DFT results

ordered W0.5Mo0.5S2 [P-6m2], carriers: holes
functional: PBEsol, with the gap widened to HSE06's
electronic permittivity with the gap widened to HSE06's: 10.4
static permittivity with the gap widened to HSE06's: 10.4

HfI2 [P63/mmc], carriers: holes
functional: PBEsol, with the gap widened to HSE06's
electronic permittivity with the gap widened to HSE06's: 11.2
static permittivity with the gap widened to HSE06's: 11.2